{"compound": "tetragonal tungstia", "space_group": "P4/ncc, No. 130", "system": "+3.6% biaxial strain in the (001) plane, other dimensions held", "experimental value": "unstrained WO3 (phase not stated): band gap = 2.8 eV (orthorhombic)", "method": "PBE0@PBE", "calculated electronic band gap [eV]": 2.77}